Calculated properties

Within DFT (PBEsol), MoRuNiAl in P4mm, tetragonal is found to have a near-Fermi-level density of states (DOS, window half-width ≈ 0.2 eV) of 0.730 states/eV per atom, an average band velocity magnitude at EF of 3.711 10⁵ m/s, a G_VRH of 109.8 GPa, a modulus of elasticity (Hill average) of 283.9 GPa, an elastic constant C11 of 371.9 GPa and an elastic constant C12 of 129.0 GPa.